| Crystal | Space group | Functional | Remark | Result |
|---|---|---|---|---|
| KLiZrSe3 | Cmcm | HSE06 | - | net moment 0.00 μB/atom |
| (101)-oriented tetragonal Ni2RhP surface | I-4 | r2SCAN | - | surface energy 1.82 J/m2 |
| Mo3Mn3B8 | Pmm2 | r2SCAN | - | volume 9.1 Å³/atom |
| (100)-oriented orthorhombic Ti2VO4 surface | Fdd2 | r2SCAN | - | surface energy 1.67 J/m2 |
| rutile palladium dioxide | - | r2SCAN | the magnetic order is undecided | largest atomic moment 0.05 μB; magnetisation 0.05 T; size of the spin polarisation at Fermi level 29 %; lead of parallel spins over the best other order 0.0 meV per magnetic atom |
| (010)-oriented orthorhombic PbUO2(SeO3)2 surface | Pmc2_1 | r2SCAN | - | ionization energy 6.33 eV |
| CoC6H2O4N2·4H2O | P-1 | derived from the RPA on the spins' coupling (on r2SCAN+U's orbitals) | too small to rank the orders | lead of the best antiparallel order over parallel spins by the RPA -0.1 meV per magnetic atom |
| trigonal CaAu6Bi2 | P3m1 | r2SCAN | - | density 14.14 g/cm³; cohesive energy 3.29 eV/atom; states at Fermi level 0.29 per eV per atom |